Calculated properties

Within DFT (LDA), an isolated sheet of HfPtSSe$_{3}$ [No. 6] (1 layer thick) is found to have a theoretical electronic band gap of 0.49 eV.

Within DFT (LDA), the TaTiO$_{4}$ (010) surface [No. 65] (thickness t = 10.2 Å) is found to have a total magnetic moment per atom of 0.10 μB per atom.

The (010) surface of ZnCd2Hg3S3Te3 [Cm] (19.5 Å film) was studied in DFT (r2SCAN), where its avg. NN distance r$_{NN}$ equals 2.527 Å, its slab thickness between the outermost nuclei equals 18.11 Å and its minimum distance between any two atoms equals 2.323 Å.

Within DFT-PBEsol, the fluorite-type ScH$_{2}$ (110) surface [No. 225] (thickness t = 6.7 Å) is found to have a specific surface energy of 1.42 J m-2.

A sheet of In2SeS [Cm] (1 layer) was studied in PBE+D3(BJ), where its avg. NN distance r$_{NN}$ equals 2.578 Å, its thickness excluding van der Waals radii equals 5.484 Å, its a equals 3.953 Å and its length of lattice vector b equals 20.49 Å.

Silver on the gold site (5-fold site) in ThAu$_{2}$Al$_{2}$ [No. 67] (site fraction 1/12) was studied in r2SCAN+D3(BJ), where its density of states within about 0.4 eV of the Fermi energy equals 0.371 states/eV per atom.

A thin film exposing the (100) face of PdAg$_{3}$ (approx. thickness 10 Å, Cd instead of the outermost Pd) was studied in DFT (r2SCAN), where its WF equals 4.13 eV.

Within rev-vdW-DF2, neutral antisite Nb on the W sublattice (Nb_W) in NbTe4W [P-6m2] (vs. pure elements, 24 atoms/cell) is found to have a formation enthalpy of -1.20 eV.

Within DFT-PBEsol, the Pt$_{3}$Ag$_{2}$ (001) surface [No. 12] (thickness t = 4.5 Å) is found to have a WF of 4.51 eV.

ordered PdTe$_{0.5}$Se$_{1.5}$ [No. 4] was studied in DFT-PBEsol, where its volume equals 20.4 Å3/atom.

The neutral hydrogen interstitial in W$_{2}$MoSi$_{6}$ [No. 69] (simulation box of 27 atoms) was studied in optB88-vdW, where its density of states within about 0.4 eV of the Fermi energy equals 0.152 states/eV per atom.

Within DFT-PBE, a neutral N-on-Ge antisite (site 2 of 3) in SnGe3Si2N8 [Pm] (28-atom cell) is found to have an average outward displacement of the defect's nearest neighbors of 0.014 Å and a largest host-atom relaxation distance of 0.428 Å.

Within DFT (r2SCAN), zinc on the gallium site in In$_{2}$GaTe$_{2}$Se [No. 156] (site fraction 1/4) is found to have a substitution energy E$_{sub}$ of -0.13 eV.

The (11-20) surface of In3Al2P5 [R3m] (4.1 Å film) was studied in DFT-PBE, where its ionization potential equals 5.67 eV.

Within GFN1-xTB (tight binding), a neutral vacant germanium site (next to 1 C) in Ge$_{3}$C [No. 160] (simulation box of 28 atoms) is found to have a density of states within about 0.4 eV of the Fermi energy of 0.201 states/eV per atom.

ordered Hf$_{0.5}$Ti$_{0.5}$O$_{2}$ [No. 119] (biaxially strained by -1.6% in the (001) plane) was studied in DFT-PBEsol, where its theoretical largest energy gap near the Fermi level equals 2.396 eV and its theoretical energy gap between occupied and unoccupied states equals 2.396 eV. Measurements on Hf0.5Ti0.5O2 (orthorhombic, Pbcn) find an optical gap of 3.42 eV (nanostructure, nanocrystalline sputtered film, allowed indirect transition, optical transmission).